amorphous-phase HfSiO4, reaction Si-O + NH3 → Si-NH2 + H-O of one molecule with one Si-O bond, at one 1.59 Å bond picked for a low transition state, with the attacked Si bonded to 4 O, and the leaving O to 1 Si and 1 Hf at an angle of 117° to the bond
functional: transition-state theory on r2SCAN+rVV10
remark: not checked against measurements; a learned potential made the glass; other bonds change too; may be several orders of magnitude too high; the search is unsure in glasses with a metal; the attacked bond doesn't fully break; no tunnelling or back reaction
decadic logarithm of the rate in s⁻¹, normalised per bond, with the dissolved molecules in equilibrium with 1 bar of gas at 25 °C: -14.7

amorphous La2Si2O7, reaction Si-O + CH3OH → Si-OCH3 + H-O of one molecule with one Si-O bond, at one 1.66 Å bond picked as typical, with the attacked Si bonded to 4 O, and the leaving O to 2 Si at an angle of 118° to the bond
functional: transition-state theory on r2SCAN+rVV10
remark: not checked against measurements; a learned potential made the glass; other bonds change too; may be several orders of magnitude too high; the search is unsure in glasses with a metal; no tunnelling or back reaction
decadic logarithm of the rate in s⁻¹, normalised per bond, with the dissolved molecules in equilibrium with 1 bar of gas at 25 °C: -40.0